DFT results

crystal & symmetry & theory & remark & theoretical electronic band gap [eV] \\
\hline
TbPtSb & F-43m & hybrid DFT (HSE06) & 4f levels left out & 0.81 \\